Simulation summary

| Crystal | Method | Remark | Hopping rate per path in the easiest direction at 25 °C [s⁻¹] | Hopping rate per path in the easiest direction at 100 °C [s⁻¹] | Hopping rate per path in the easiest direction at 250 °C [s⁻¹] | Hopping rate per path in the easiest direction at 400 °C [s⁻¹] |
|---|---|---|---|---|---|---|
| Cu adatom on Cu(110), ε_biax = −1.5% | transition-state theory on PBEsol with r2SCAN+rVV10's prefactor | not checked against measurements | 4.4e+06 | 6.3e+07 | 1.3e+09 | 7.2e+09 |